Q: What does r2SCAN+rVV10 give for monoclinic Al4(P2S6)3 (space group C2)?
A: The bulk-to-shear modulus ratio is 1.52, the speed of longitudinal sound waves is 4.97 km/s, the transverse sound velocity is 2.94 km/s, the average speed of sound is 3.26 km/s, the characteristic Debye temperature Θ is 355 K and the minimum lattice thermal conductivity κ_min is 0.81 W/m·K.

Q: What does r2SCAN meta-GGA give for monoclinic Fe2Pd2Pt5 (space group C2/m)?
A: The theoretical band gap is 0.00 eV.

Task: estimate the r2SCAN meta-GGA result for Y2CrPt4Ge3 (space group P-4m2).
Answer: shear modulus μ 22.0 GPa, tensile modulus 62.6 GPa, transverse contraction ratio 0.43, crystallographic density D_x 11.1 g/cm3, B 138 GPa and universal anisotropy factor A_U 6.4

Q: What does r2SCAN meta-GGA give for hexagonal Ac3RuO6(BO3) (space group P6_3)?
A: The energy above the convex hull is 5 meV/atom, the cohesive energy (E_coh) is 6.32 eV/atom, the crystallographic density D_x is 7.54 g/cm3 and the SOC-corrected formation energy is -2.842 eV/atom.

Task: estimate the r2SCAN meta-GGA result for orthorhombic LaNiCuZn2 (space group Imm2).
Answer: reflectance at a wavelength of 450 nm 61 %, reflectance at a wavelength of 550 nm 64 %, reflectance at a wavelength of 633 nm 67 % and reflectance at a wavelength of 650 nm 67 %

Task: estimate the r2SCAN+rVV10 result for rhombohedral Y6Se3S2 (space group R-3m).
Answer: zz component of the S electric-field-gradient tensor in its principal axis system -0.63 ×10²¹ V/m², EFG asymmetry parameter η at the S site 0.00, S quadrupolar coupling magnitude 1.06 MHz and highest pure quadrupole resonance frequency of sulfur 0.530 MHz

Task: estimate the r2SCAN+rVV10 result for tetragonal Cs2CdSnTe4 (space group I-42m).
Answer: cell volume per atom 38.8 A^3/atom

Q: What does r2SCAN+U give for trigonal TlSrMoF6 (space group P-31c)?
A: The F 2p orbital occupancy per atom is 5.7 and the occupied F 2p band center relative to the valence band maximum is -4.24 eV.

Q: What does r2SCAN meta-GGA give for orthorhombic ScNbP (space group Pnma)?
A: The (ρλ)_max (worst transport axis) is 40.5 ×10⁻¹⁶ Ω m².

Task: estimate the r2SCAN meta-GGA result for monoclinic Y3In2Al2 (space group C2/m).
Answer: CIELAB lightness 75, a* value 2, CIE b* 4 and C* 4

Task: estimate the r2SCAN+U result for tetragonal NiPtPoO6 (space group P4_2nm).
Answer: magnetic moment per atom 0.00 μB/atom

Task: estimate the HSE06 hybrid DFT result for tetragonal Ca6Cu3N5 (space group P4_2mc).
Answer: theoretical lowest direct bandgap 2.02 eV and bandgap calculated with spin–orbit coupling (SOC) 1.94 eV

Task: estimate the r2SCAN+rVV10 result for rhombohedral Ba3GdScS6 (space group R-3c).
Answer: zz component of the S electric-field-gradient tensor in its principal axis system 0.70 ×10²¹ V/m², EFG asymmetry parameter η at the S site 0.70, S quadrupolar coupling magnitude 1.17 MHz and highest pure quadrupole resonance frequency of sulfur 0.629 MHz

Q: What does r2SCAN meta-GGA give for trigonal LaAgCdAs2 (space group P3m1)?
A: The energy above the convex hull is 0.0 meV/atom, the cohesive energy (E_coh) is 3.56 eV/atom and the crystallographic density D_x is 6.95 g/cm3.

Q: What does r2SCAN meta-GGA give for tetragonal Fe4CoSiB2 (space group I4/mcm)?
A: The average Fe Bader charge is 0.34 e, the average Co Bader charge is 0.10 e, the average Si Bader charge is -0.27 e and the average B Bader charge is -0.60 e.

Task: estimate the r2SCAN meta-GGA result for tetragonal Y2Ni2Ir2P3 (space group I-4m2).
Answer: reflection dip wavelength λ_dip 550 nm and R_min at the reflectivity dip 43 %